First-principles data

With PBE0-D3(BJ)//ωB97X-D3(BJ), we obtain for gaseous FeBr (name: iron monobromide) (remark: not checked against measurements; a ground state's spin is unsure) a vertical ionization energy of 7.97 eV, an adiabatic ionization energy of 7.83 eV, a vertical electron affinity of 1.55 eV and an adiabatic electron affinity of 1.59 eV.
Calculations on gaseous TiF4(PMe3) (name: tetrafluoro(trimethylphosphine)titanium) with ωB97M-V//ωB97X-D3(BJ) (remark: not checked against measurements) yield a vertical ionization energy of 9.73 eV, an adiabatic ionization energy (the cation is in loosely held pieces) of 7.94 eV, a vertical electron affinity of 0.41 eV, an adiabatic electron affinity of 1.33 eV and an anion vertical detachment energy of 2.13 eV.
With PBE0-D3(BJ)//ωB97X-D3(BJ), we obtain for gaseous Ge(SH)2 (name: bis(sulfanyl)germanium) (remark: not checked against measurements) a vertical ionization energy of 9.19 eV, an adiabatic ionization energy of 8.87 eV, a vertical electron affinity of 0.61 eV, an adiabatic electron affinity of 0.95 eV and an anion vertical detachment energy of 1.44 eV.
Calculations on gaseous HfF(NH2) (name: amidofluorohafnium) with ωB97M-V//ωB97X-D3(BJ) (remark: not checked against measurements; the spin-orbit correction may lower a closed shell slightly too much) yield a vertical ionization energy of 7.28 eV, an adiabatic ionization energy of 7.00 eV, a vertical electron affinity of 0.24 eV and an adiabatic electron affinity of 0.35 eV.
With r²SCAN-D4//ωB97X-D3(BJ), we obtain for gaseous Al(iBu)2 (name: diisobutylaluminium) (remark: not checked against measurements) a vertical ionization energy of 6.64 eV, a vertical electron affinity of 0.50 eV, an adiabatic electron affinity of 0.94 eV and an anion vertical detachment energy of 1.18 eV.
Calculations on gaseous Al(iBu) (name: isobutylaluminium) with r²SCAN-D4//ωB97X-D3(BJ) (remark: this method's mean absolute error is over its lab check's limit) yield a vertical ionization energy of 7.12 eV.
Calculations on gaseous Zr(MeCp)(OMe) (name: methoxo(methylcyclopentadienyl)zirconium) with B2GP-PLYP-D3(BJ)//ωB97X-D3(BJ) (remark: not checked against measurements) yield a vertical ionization energy of 5.63 eV, an adiabatic ionization energy of 5.59 eV and a vertical electron affinity of 0.11 eV.
With ωB97M-V//ωB97X-D3(BJ), we obtain for gaseous ScCp3 (name: tris(cyclopentadienyl)scandium) (remark: not checked against measurements) a vertical ionization energy of 6.96 eV, an adiabatic ionization energy of 6.81 eV, a vertical electron affinity of 0.35 eV, an adiabatic electron affinity of 0.66 eV and an anion vertical detachment energy of 0.67 eV.